r2SCAN on HSE06 geometries gives Ag_Hf in HZO [Pc, No. 7] (polar orthorhombic phase, Hf and Zr in alternate (001) planes, charge 0, spin 1/2, about C1 symmetry, nucleus: Ag with 5 O at 1.99 to 2.53 Å, part of the defect, 2.53 Å from the atom with the most spin) (remark: transition-metal guests' couplings missed their lab check; the orbital term is left out, and may be large) an isotropic ¹⁰⁷Ag hyperfine coupling a of 11.9 MHz and an axial ¹⁰⁷Ag hyperfine coupling b (A∥ = a + 2b) of -4.53 MHz.